Simulation summary

Compound; System; Functional; Remark; Result
clean NiAl(110); "MoO2Cl2 adsorbed on a full inhibitor layer of butanethiol (bound by BuSH → C4H9S* + ½ H2; 6.5 per nm²), less one molecule per cell,, 0.92 nm² supercell, gas pressure 10 Pa"; transition-state theory on r2SCAN+rVV10; "not checked against measurements; it binds more strongly between the inhibitors; the adsorbed precursor is ionized, so this holds only at about one per cell; the reference layer relaxed to a lower form; with estimated vibrations"; base-10 logarithm of the equilibrium fractional coverage of the intact adsorbate at 400 °C, without reactions -6.9
bare β-Mo2N(001); reaction MoCl5 → MoCl4* + Cl*, in-plane cell area 1.44 nm²; r2SCAN+rVV10; "r2SCAN+rVV10's magnetism here may be an artefact; the slab has a lower form"; QTAIM charge of the reacting Cl atom at the transition state -0.62 e
β-Si3N4(0001) functionalized with Si-H (6.0 nm⁻²) and NH (6.0 nm⁻²); tricarbonyl(2,3-dimethylbutadiene)ruthenium adsorbed, in-plane cell area 1.50 nm²; r2SCAN+rVV10; -; "supercell dipole moment change due to adsorption, positive when the positive end points to the vacuum 0.10 e Å; zero-point correction to the adsorption energy, ΔE_ZPE 0.02 eV; entropy change upon adsorption within the harmonic approximation, T = 250 °C, p = 1 bar -194 J/(mol K)"
clean Cu(111); "reaction [C6H4N3]* + Ru(tmm)(CO)3 → [C6H4N3]Ru(tmm)(CO)2* + CO (Ru(tmm)(CO)3 = tricarbonyl(trimethylenemethane)ruthenium) at a full inhibitor layer of benzotriazole (bound by benzotriazole → C6H4N3* + ½ H2; 4.7 per nm²), less one molecule per cell,, 1.48 nm² supercell, gas pressure 10 Pa"; transition-state theory on rev-vdW-DF2//r2SCAN+rVV10; "not checked against measurements; with estimated vibrations"; "log10(k/s⁻¹) from the adsorbed state at 250 °C -10.0; log10(k_des/s⁻¹) of the gaseous product at 250 °C 7.7; log10 γ (γ = reaction probability per collision) at 250 °C -24.2"
clean TiN(100); "tricarbonyl(trimethylenemethane)ruthenium adsorbed on a full inhibitor layer of pentanenitrile (bound by BuCN → C5H8N* + ½ H2; 2.8 per nm²), less one molecule per cell,, in-plane cell area 1.78 nm²"; transition-state theory on optB88-vdW//r2SCAN+rVV10; "not checked against measurements; with estimated vibrations"; "E_a(molecular desorption, 250 °C) in the Arrhenius rate law 1.27 eV; base-10 logarithm of the rate constant for desorption of the intact molecule in s⁻¹ at 150 °C 4.6; base-10 logarithm of the rate constant for desorption of the intact molecule in s⁻¹ at 250 °C 7.5; base-10 logarithm of the rate constant for desorption of the intact molecule in s⁻¹ at 350 °C 9.4"
bare Ru(0001); "reaction Ru(acac)3 → C15H20O6Ru* + H* (by C-H scission; Ru(acac)3 = tris(acetylacetonato)ruthenium) at a full inhibitor layer of aniline (bound by aniline → C6H6N* + ½ H2; 1.9 per nm²), 1.57 nm² cell, gas at 10 Pa"; transition-state theory on rev-vdW-DF2//r2SCAN+rVV10; "not checked against measurements; from a constrained structure, not a true saddle; the top may be a constrained point on the way into the layer; with estimated vibrations"; "E_a(from adsorbed state, 250 °C) in the Arrhenius rate law 0.45 eV; log10(k/s⁻¹) from the adsorbed state at 250 °C 7.7; common logarithm of the rate coefficient for the reverse process (per second) at 250 °C 5.5; log10 γ (γ = reaction probability per collision) at 250 °C -4.5"
amorphous HfO2 with 6.7 OH per nm²; "reaction O-H* + GaMe3 → O-GaMe2* + CH4 (GaMe3 = trimethylgallium) at a full inhibitor layer of butanethiol (bound by BuSH + OH* → C4H9S* + H2O; 3.3 per nm²), 1.19 nm² cell, gas at 10 Pa"; transition-state theory on optB88-vdW//r2SCAN+rVV10; "not checked against measurements; one patch of a glass that a learned potential made; with estimated vibrations"; "E_a(from adsorbed state, 250 °C) in the Arrhenius rate law 1.25 eV; log10(k/s⁻¹) from the adsorbed state at 250 °C 1.1; common logarithm of the rate coefficient for the reverse process (per second) at 250 °C -1.4; E_A (Arrhenius) for volatile product desorption at 250 °C 0.18 eV; log10(k_des/s⁻¹) of the gaseous product at 250 °C 10.9; log10 γ (γ = reaction probability per collision) at 250 °C -9.1"
clean Ir(111); inhibitor layer of (dimethylamino)trimethylsilane (bound by SiMe3(NMe2) → SiC5H14N* + ½ H2), 1.59 nm² slab cell, inhibitor loading 0.6 molecules/nm²; r2SCAN+rVV10; -; "fractional surface coverage by the molecules' van der Waals spheres 0.27; diameter of the largest opening between the molecules 8.2 Å; mean vertical distance from the surface to the molecules' topmost atoms 5.5 Å"
bare C54-TiSi2(001) slab; "reaction C4H12NSi* + H2O → C4H13NSi + OH* at a full inhibitor layer of bis(dimethylamino)dimethylsilane (bound by SiMe2(NMe2)2 → SiC4H12N* + C2H6N*; 1.3 per nm²), 1.57 nm² supercell, gas pressure 10 Pa"; transition-state theory on r2SCAN+rVV10; "this method missed its lab check on layers' densities and losses; the slab has a lower form"; "log10(k_des/s⁻¹) of the gaseous product at 250 °C 8.5; log10 γ (γ = reaction probability per collision) at 250 °C -1.4"
clean Mo(110); "reaction Al(iBu)3 → C12H26Al* + H* (by C-H scission; Al(iBu)3 = triisobutylaluminium) at a full inhibitor layer of butanethiol (bound by BuSH → C4H9S* + ½ H2; 5.9 per nm²), in-plane cell area 1.54 nm²"; optB88-vdW//r2SCAN+rVV10; "not checked against measurements; from a constrained structure, not a true saddle; the inhibitors move aside, over an unknown barrier"; "E_TS relative to the separated reactants 2.85 eV; activation energy E_a referenced to the adsorbed state 3.80 eV; shift of the transition-state energy by the inhibitor, inhibited less uninhibited surface, each at its best site 4.91 eV"
W(110), with half a layer of O in threefold hollows (2×1); "reaction Ru(EtCp)2 → C14H17Ru* + H* (by C-H scission, on the surface's metal atoms; Ru(EtCp)2 = bis(ethylcyclopentadienyl)ruthenium) at a full inhibitor layer of (dimethylamino)trimethylsilane (bound by SiMe3(NMe2) → SiC3H9* + C2H6N*; 1.2 per nm²), 1.70 nm² cell, gas at 10 Pa"; transition-state theory on rev-vdW-DF2//r2SCAN+rVV10; "not checked against measurements; assumes that the H is carried off; with estimated vibrations"; "log10 of the net turnover frequency in s⁻¹ at 150 °C, neglecting competing reactions -7.5; log10 of the net turnover frequency in s⁻¹ at 250 °C, neglecting competing reactions -6.3; log10 of the net turnover frequency in s⁻¹ at 350 °C, neglecting competing reactions -5.4"
OH-terminated amorphous SiO2 (4.1 OH nm⁻²); "reaction O-H* + MoO2Cl2 → O-MoO2Cl* + HCl at a full inhibitor layer of octylphosphonic acid (bound by OctPO3H2 + OH* → PC8H18O3* + H2O; 4.1 per nm²), less one molecule per cell,, in-plane cell area 1.45 nm²"; r2SCAN+rVV10; "one patch of a glass that a learned potential made; the reference layer relaxed to a lower form; the slab has a lower form"; "QTAIM charge of the reacting O atom at the transition state -1.45 e; QTAIM charge of the reacting H atom at the transition state 0.53 e; QTAIM charge of the reacting Mo atom at the transition state 2.63 e; QTAIM charge of the reacting Cl atom at the transition state -0.58 e"
wurtzite ZnO(0001) surface hydroxylated with 5.6 OH/nm² at bridging sites; "reaction [C4H9S]* + HfCl4 → Cl* + [C4H9S]HfCl3 at a full inhibitor layer of butanethiol (bound by BuSH + OH* → C4H9S* + H2O; 5.5 per nm²), less one molecule per cell,, 1.44 nm² supercell, gas pressure 10 Pa"; transition-state theory on rev-vdW-DF2//r2SCAN+rVV10; "not checked against measurements; no saddle was found; other bonds change too; the adsorbed product is only the whole precursor, with a bridging ligand; the polar slab has an unscreened field; the products lie above the transition state; with estimated vibrations"; "log10 of the net turnover frequency in s⁻¹ at 150 °C, neglecting competing reactions -10.2; log10 of the net turnover frequency in s⁻¹ at 250 °C, neglecting competing reactions -7.1; log10 of the net turnover frequency in s⁻¹ at 350 °C, neglecting competing reactions -5.0"
a-MoO3 with 4.1 OH/nm² (Mo native oxide model); "reaction Ru(tmm)(CO)3 → Ru(tmm)(CO)2* + CO (Ru(tmm)(CO)3 = tricarbonyl(trimethylenemethane)ruthenium) at a full inhibitor layer of butylphosphonic acid (bound by BuPO3H2 + OH* → PC4H10O3* + H2O; 3.4 per nm²), less one molecule per cell,, in-plane cell area 1.46 nm²"; rev-vdW-DF2//r2SCAN+rVV10; "not checked against measurements; one patch of a glass that a learned potential made; the reference layer relaxed to a lower form"; energy change of reaction from isolated reactants to adsorbed products 1.53 eV
OH-terminated amorphous Al2O3 (7.2 OH nm⁻²); "Mo(CO)6 adsorbed on a full inhibitor layer of trimethoxy(phenyl)silane (bound by SiPh(OMe)3 + H* → SiC8H11O2* + CH4O; 1.8 per nm²), less one molecule per cell,, in-plane cell area 1.11 nm²"; transition-state theory on optB88-vdW//r2SCAN+rVV10; "not checked against measurements; one patch of a glass that a learned potential made; the slab has a lower form; with estimated vibrations"; "E_a(molecular desorption, 250 °C) in the Arrhenius rate law 0.95 eV; base-10 logarithm of the rate constant for desorption of the intact molecule in s⁻¹ at 150 °C 6.0; base-10 logarithm of the rate constant for desorption of the intact molecule in s⁻¹ at 250 °C 8.2; base-10 logarithm of the rate constant for desorption of the intact molecule in s⁻¹ at 350 °C 9.7"
dimerized Si(100)-(2×1) slab bearing one OH per dimer along one side of the row and one H per dimer along the other; reaction O-H* + Hf(MeCp)2Me(OMe) → O-Hf(MeCp)2(OMe)* + CH4 (Hf(MeCp)2Me(OMe) = methoxo(methyl)bis(methylcyclopentadienyl)hafnium), in-plane cell area 1.18 nm²; ωB97M-V//r2SCAN+rVV10; r2SCAN+rVV10 missed its lab check on barriers; "activation energy E_a referenced to the adsorbed state 0.62 eV; E_TS relative to the separated reactants -0.51 eV"
bare Cu(111) vs. methylated amorphous SiO2 standing in for SiOCH, σ(Si-CH3) = 2.8 nm⁻², σ(OH) = 1.4 nm⁻²; initial uptake of (tert-butylimido)tris(dimethylamido)tantalum with no inhibitor, 10 Pa precursor partial pressure; transition-state theory on rev-vdW-DF2//r2SCAN+rVV10 (no better than guessing on published processes); "this method missed its lab check on sticking probabilities; first steps on ideal surfaces, not a film's selectivity; one patch of a glass that a learned potential made; the slab may have a lower form; this approach missed its lab check on selectivity; uptake on Cu(111) may be too high; uptake on SiOCH may be too high"; log10 of the Cu(111)/SiOCH uptake rate ratio at 350 °C -4.5
amorphous Ta2O5 with 4.7 OH per nm², carrying the product of O-H* + MoO2Br2 → O-MoO2Br* + HBr; H2 adsorbed, in-plane cell area 1.27 nm²; HSE06-D3(BJ)//r2SCAN+rVV10; "not checked against measurements; one patch of a glass that a learned potential made; the precursor's own reaction is doubtful; the reference surface relaxed to a lower form; the slab has a lower form"; adsorption energy of the intact molecule, negative when bound -0.13 eV
clean NiSi(010) (Pnma setting, b the shortest axis); reaction Mo(CO)6 → Mo(CO)5* + CO*, in-plane cell area 1.13 nm²; r2SCAN+rVV10; "this method missed its lab check on barriers; a lower path may exist; the slab has a lower form"; "activation energy E_a referenced to the adsorbed state 1.18 eV; E_TS relative to the separated reactants -0.30 eV"
Si0.5Ge0.5(100), with OH on each dimer's Si and H on its Ge, on alternate sides of the row; reaction Mo(CO)6 → Mo(CO)5* + CO, 1.22 nm² cell, gas at 10 Pa; transition-state theory on rev-vdW-DF2//r2SCAN+rVV10; "this method missed its lab check on sticking probabilities; one random arrangement of the alloy"; "log10 of the net turnover frequency in s⁻¹ at 150 °C, neglecting competing reactions -10.1; log10 of the net turnover frequency in s⁻¹ at 250 °C, neglecting competing reactions -8.2; log10 of the net turnover frequency in s⁻¹ at 350 °C, neglecting competing reactions -7.0; log10 of the net turnover frequency in s⁻¹ at 450 °C, neglecting competing reactions -6.0"